Calculated properties

| Formula | Functional | Remark | ΔE_seg (reference: most stable solute site in bulk Ru, negative = segregation favored) [eV] |
|---|---|---|---|
| Zn diffusion along the (21-31) twin boundary in hcp Ru | RPBE | the same calculation in r2SCAN missed its lab check | -0.57 |